DFT results

Formula & System & Theory & Mean bond length from W to F [Å] & Mean bond length from W to oxo [Å] & Mean bond length from W to hydroxide [Å] & Mean bond length from W to water [Å] & Number of hydrogen bonds donated to the outer waters & Number of hydrogen bonds accepted from the outer waters \\
\hline
[WOF(OH)$_{2}$(H$_{2}$O)$_{2}$]⁰(aq) & octahedral, doublet & B3LYP-D4/C-PCM with 12 explicit outer waters & 1.980 & 1.727 & 1.973 & 2.242 & 6 & 3 \\